## reaction Rh(acac)(cod)* → Rh(CH3C(O)CHC(CH2)O)(cod)* + H* on Rh(111) precovered with 0.6 acac per nm², 1.57 nm² cell, acac: acetylacetonate, cod: 1,5-cyclooctadiene
RPBE//rev-vdW-DF2 results
remark: the reactant is unbound in this method, so this means little
activation barrier from the adsorbed reactant: 0.55 eV

## anatase-phase TiO2 with 1 Ti replaced by Al and 1 O replaced by F in a cell of 8 formula units, most stable of the configurations considered, cell and ions relaxed without stress, Cm (No. 8), a ≤ b along the ideal anatase axes
r2SCAN+rVV10 results
remark: not checked against measurements
lattice constant a: 3.757 Å
lattice constant b: 3.765 Å
lattice constant c: 9.490 Å
volume per formula unit: 33.55 Å³
largest deviation of a cell angle from 90°: 0.1 degrees